{"formula": "GdSb(100) (Fm-3m)/MgSe(100) (Fm-3m) junction", "xc": "r2SCAN+rVV10", "remark": "this method failed a lab check: work of separation", "work of separation per unit area [J m⁻²]": 0.41}
{"formula": "Pnma MoGe2(001) on Fm-3m HfO2(111)", "xc": "r2SCAN+rVV10", "remark": "this method failed a lab check: work of separation", "work of separation per unit area [J m⁻²]": 1.59}